Simulation summary

α-quartz SiO2(0001) with 9.7 geminal silanols per nm², etch step (*O)SiF3 + HF(g) + H2O(g) → *OH + H2O(g) + SiF4(g) (HF breaking the last Si-O back bond, with H2O as the proton's relay; once the site has reacted with 1 HF), 1.44 nm² cell / ωB97M-V//r2SCAN+rVV10 (remark: not checked against measurements) / co-adsorption energy of both molecules before reaction (negative if bound) -1.01 eV / reaction energy (from the separated reactants to the separated products) -0.17 eV / reaction energy (from the separated reactants to the adsorbed products, before desorption) -0.71 eV / desorption energy of both gaseous products 0.54 eV